First-principles data

m-hafnium(IV) oxide, substitutional Se on the O site, on the O site with 3 Hf neighbours at a mean 2.08 Å, net spin 0 μB at charge +4 and 1 μB at charge +3, in a metastable form at charge +4 by HISS (remark: it has rearranged away from the named sites; one charge is never the lowest (negative U); the host also self-traps holes; such barriers missed their lab check, and real ones can be far lower) => classical capture barrier from the configuration-coordinate curves (hole capture at charge +3) 0.02 eV, Marcus capture barrier (hole capture at charge +3) 0.01 eV
ion-pair production in the gas phase (e + PbOF → PbF⁺ + O⁻ + e) by B2GP-PLYP-D3(BJ)//ωB97X-D3(BJ) (remark: not checked against measurements) => thermochemical threshold energy at 0 K 8.76 eV
tetragonal (P42/nmc) ZrO2 with Al on 6.25% of the cation sites and compensating vacancies on 1.56% of the O sites, clamped to the polar phase's (111) plane at -3% biaxial strain, in its own lowest orientation, one quasi-random Zr30Al2O63 cell by r2SCAN+rVV10 (remark: the tetragonal cell is distorted, and is tetragonal only on average) => effective coordination number of Al 4.1, mean bond length of Al 1.826 Å, effective coordination number of Zr 6.5, mean bond length of Zr 2.137 Å, effective coordination number of O 3.2, mean bond length of O 2.113 Å
SiO2 on InGaZnO4 (both amorphous), In atom (bonded to 5 O at 2.02 to 2.26 Å; 0.7 Å into the amorphous SiO2 from the interface) in a stack by PBEsol ΔSCF on HSE06 geometries (remark: atoms' shifts narrowly missed their lab check; one small model of the interface; includes this model's interface dipole) => core-level In 3d binding-energy shift (relative to the mean line inside the amorphous InGaZnO4) 0.59 eV, initial-state part of the In 3d shift (relative to the mean line inside the amorphous InGaZnO4) 0.34 eV, final-state (screening) part of the In 3d shift (relative to the mean line inside the amorphous InGaZnO4) 0.25 eV
the aqueous cleavage of the Si-N bond of Si(OH)3-NH2 (a cluster model of silicon nitride) by acetic acid, 3 further explicit waters, etchant at 1 mol/L, associative path by PBE0-D3(BJ)/SMD//B3LYP-D4 (remark: this method missed its lab check; the change with temperature is unreliable; ωB97M-V's Si-N barriers are far below those from measured etch rates) => log10 of the Eyring rate per bond in s⁻¹ (80 °C, 1 mol/L of etchant) 8.2
monoclinic (P21/c) Hf0.5Zr0.5O2 with Sn on 6.25% of the cation sites, clamped to the polar phase's (111) plane at 0% biaxial strain, in its own lowest orientation, one quasi-random Hf15Zr15Sn2O64 cell by r2SCAN+rVV10 (remark: the monoclinic phase is strongly distorted) => density 7.810 g/cm³, effective polar phonon frequency 285 cm-1
atomic N adsorbed on amorphous SiO2 with 2.1 OSiMe3 and 2.1 OH per nm², coverage 0.69 per nm², reacted: CH3N (with CH3 from the surface, on Si) by ωB97M-V//r2SCAN+rVV10 (remark: not checked against measurements; one small patch, and a learned potential made the glass; the surface is metastable, as it has a lower form; other products may be lower) => reactive adsorption energy from the gas (negative if exothermic) -3.18 eV
B33 ZrNi, r2SCAN structure, axes a < c < b by r2SCAN + Boltzmann transport with a constant mean free path (remark: not checked against measurements; the lattice has imaginary phonons at 295 K in one or more functionals) => transverse orbital magnetoresistance Δρ/ρ (averaged over three axes, with field times mean free path at 100 T nm) 1.0 %, transverse orbital magnetoresistance Δρ/ρ (averaged over three axes, with field times mean free path at 1000 T nm) 30 %, longitudinal orbital magnetoresistance Δρ/ρ (averaged over three axes, with field times mean free path at 100 T nm) 0.55 %, longitudinal orbital magnetoresistance Δρ/ρ (averaged over three axes, with field times mean free path at 1000 T nm) 13 %
metallic silver (Fm-3m), neutral vacancy by r2SCAN+rVV10 on rescaled r2SCAN geometries (remark: not checked against measurements) => formation energy 0.94 eV; vs expt.: Ag (Fm-3m): vacancy formation energy = 1.13 eV (monovacancy)
(3 OH + H2O)/AlN(0001) with one adsorbate atop every surface Al, band of the O-H stretch of hydrogen-bonded OH2 bonded to Al (the 6th highest in wavenumber of 6 such; one mode per cell), 1.0 nm² cell by PBEsol (remark: not checked against measurements; the slab has an unscreened polarization field) => infrared intensity (per cell, field normal to the surface) 2.4 km/mol
β-gallium sesquioxide, substitutional Pt on the Ga site, on the Ga site with 6 O neighbours at a mean 2.00 Å, net spin 1 μB at charge 0 and 0 μB at charge -1 by DD-r2SCAN (remark: a lower electronic state was found; the host also self-traps holes; such barriers missed their lab check, and real ones can be far lower) => Marcus capture barrier (hole capture at charge -1) 1.68 eV
I/RuAl(110) with 1.0 I atoms nm⁻² adsorbed on the originally clean surface, 1.00 nm² cell by r2SCAN+rVV10 (remark: its electronic state is in doubt; r2SCAN+rVV10's magnetism here may be an artefact; this method missed its lab check on level shifts) => work function 4.79 eV, change in work function from the unmodified surface -0.05 eV
the gas-phase reaction Ru(iPr-amd)2 → Ru(iPr-amd) + iPr-amd, iPr-amd: N,N'-diisopropylacetamidinato by a collision-limit estimate on ωB97M-V//PBE0-D3(BJ) (remark: not checked against measurements; a ground state's spin is unsure) => log10 of an upper bound on the high-pressure rate constant in s⁻¹ (200 °C) -24.5, log10 of an upper bound on the high-pressure rate constant in s⁻¹ (300 °C) -16.4, log10 of an upper bound on the high-pressure rate constant in s⁻¹ (400 °C) -10.7
NH2/NH-terminated β-Si3N4(0001) (6.0 NH2 nm⁻², 6.0 NH nm⁻²), band of the bend of NH bonded to two Si (the higher in wavenumber of 2 such; one mode per cell) at the reacting site before the step N-H* + Hf(NMe2)4 → N-Hf(NMe2)3* + HNMe2, 1.5 nm² cell by PBEsol (remark: not checked against measurements; rough, from few k-points) => infrared intensity (per cell, summed over both in-plane directions) 240 km/mol
amorphous In-Ga-Zn-O (In:Ga:Zn = 2:1:1), O atom (bonded to 2 In and 1 Ga; 2.94 Å from the defect) at interstitial H (charge +1; as a hydroxyl; nearest metals Ga at 2.4 Å, In at 2.7 Å, In at 2.8 Å, Ga at 2.9 Å and Zn at 3.0 Å) by HSE06 on r2SCAN geometries (remark: such values missed their lab check; a learned potential made the glass) => quadrupole coupling C_Q of ¹⁷O 5.34 MHz
bare Si(100) in the p(2×2) buckled-dimer reconstruction, Ru atom (bonded to 9 C, and to Si of the surface) of intact adsorbed RuCp2, coverage 0.85 per nm² by r2SCAN on r2SCAN+rVV10 geometries (remark: partly dissociated, with a bond stretched by over 18%) => Bader charge of Ru (ground state) 0.36 e, Bader charge of Ru (with the core hole, counting its charge) 0.06 e, adsorbate's gain of Bader electrons with the core hole (which overstates the charge transfer) 0.43
titanium (P63/mmc), in shear on (0001) along [2-1-10], other stresses relaxed by r2SCAN (remark: in r2SCAN the structure is unstable, or nearly so, even before it's strained) => strain energy (at 21% shear strain) 95.6 meV/atom
magnesium monoxide (Fm-3m), substitutional Nb on the Mg site, with the pure elements as reservoirs by r2SCAN with HSE06 band edges (remark: not checked against measurements) => formation energy with Fermi level in mid gap 2.56 eV, most stable charge with Fermi level in mid gap 2 e
cleavage of the Si–Br bond by water, assisted by HF, in the SiH2(SiH3)–Br cluster model of halogen-etched silicon in aqueous solution, 3 further explicit waters, etchant at 1 mol/L, associative path by r2SCAN-D4/SMD//B3LYP-D4 (remark: this method missed its lab check; rough, as its top isn't a saddle) => Gibbs energy barrier at 25 °C (largest rise from the reactants or any minimum reached first, even off the path) 43.0 kJ/mol, log10 of the Eyring rate per bond in s⁻¹ (25 °C, 1 mol/L of etchant) 5.3
the reaction HCl* → Cl* + H* on Si-terminated tetragonal MoSi2(112) precovered with 4.8 Si per nm², 1.24 nm² cell by rev-vdW-DF2 (remark: this method missed its lab check on clean surfaces' barriers; an adsorbed state may be short-lived) => reverse activation barrier from the separately adsorbed products 1.74 eV
CoSi2(111) without adsorbates, its outer trilayer consisting of one Co plane between two Si planes, surface Co atom (bonded to 2 H and 7 Si; 0.3 Å below the adsorbate-free surface's top heavy atom) beside reacted H2 (split into 2 × H (on Co and Si)), coverage 0.91 per nm² by PBEsol ΔSCF on r2SCAN+rVV10 geometries (remark: its lab check passed, but had no case like this; its calibration, in a metal, may not carry over; other products may be lower) => core-level Co 2p3/2 binding energy (from the Fermi level, calibrated to one measured line) 778.68 eV
pristine TiN(100), MoCl5 adsorbed on a full inhibitor layer of pyrrole (bound by pyrrole → C4H4N* + ½ H2; 3.9 per nm²), less one molecule per cell,, 1.78 nm² cell, gas at 10 Pa by transition-state theory on rev-vdW-DF2//r2SCAN+rVV10 (remark: not checked against measurements; with estimated vibrations) => log10 of the equilibrium fractional coverage by the intact molecule, ignoring reactions (400 °C) -0.4
TaCl5/Cu(111), clean surface, coverage 1.14 per nm², intact by r2SCAN+rVV10 => shortest bond from adsorbate Ta to surface Cu 2.55 Å, shortest bond from adsorbate Cl to surface Cu 2.39 Å, largest change in Ta-Cl bond length on adsorption 0.180 Å
gaseous ZnEt(NHMe), name: ethyl(methylamido)zinc by B2GP-PLYP-D3(BJ)//ωB97X-D3(BJ) (remark: not checked against measurements) => vertical ionization energy 7.99 eV, adiabatic ionization energy 7.75 eV
wurtzite AlN with Gd on 4.17% of the cation sites, stress-free, one quasi-random Al46Gd2N48 cell by HSE06 (remark: this method missed its lab check; 4f levels left out) => theoretical band gap (counting any defect levels) 5.29 eV
the gas-phase dissociative electron attachment e⁻ + GaH2(NMe2) → GaH2⁻ + NMe2 by PBE0-D3(BJ)//ωB97X-D3(BJ) (remark: not checked against measurements) => thermochemical threshold energy at 0 K 2.17 eV
pristine Cu2O(111) surface, top Cu atom (originally bonded to 1 O) carrying 1 CH3COO (the surface has 1 H on its O atoms), 1.24 nm² cell by r2SCAN+rVV10 (remark: a state may be metastable; another spin state is close in energy; its electronic state is in doubt) => Bader charge of the Cu atom 0.59 e, total Bader charge of the ligands -0.65 e, outward displacement of the Cu atom 0.18 Å, length of the Cu atom's shortest bond to the surface 1.85 Å, number of the Cu atom's remaining bonds to the surface 1
zinc blende Al0.67Sc0.33N with In on 4.17% of the cation sites, stress-free, one quasi-random Al30Sc16In2N48 cell by r2SCAN+rVV10 => volume per cation site 23.63 Å³
TiCl4 adsorbate on 4H-SiC(000-1) with a complete C–H termination layer, coverage 1.02 per nm², intact by r2SCAN+rVV10 (remark: the gap nearly closes, so it's sensitive to the cell and method) => shortest nonbonded distance from adsorbate Cl to surface H 2.88 Å, largest change in Ti-Cl bond length on adsorption 0.010 Å
fluorinated silicate glass (SiOF) containing 7 at.% F (Si36F8O68 cell), reaction Si-F + NH3 → Si-NH2 + HF of one molecule with one Si-F bond, at one 1.58 Å bond picked for a low transition state, with the attacked Si bonded to F at 1.58, O at 1.60, O at 1.61 and O at 1.62 Å, and the leaving F to Si at 1.58 Å, the 2nd of 2 such, in the product by r2SCAN+rVV10 (remark: the glass is a bond-switching model) => distance from the attacked Si to the molecule's N 1.68 Å
gas-phase reaction AlMe2(tBu) → AlHMe2 + Me2C=CH2 by ωB97M-V//PBE0-D3(BJ) in PySCF (remark: not checked against measurements) => reaction enthalpy at 298 K 88.1 kJ/mol
(Zn, O)-codoped zb-GaN (Zn on 8.33% of cation sites, O on 8.33% of anion sites), stress-free, one quasi-random Ga44Zn4N44O4 cell by r2SCAN+rVV10 (remark: the same calculation in HSE06 missed its lab check) => theoretical band gap (counting any defect levels) 1.94 eV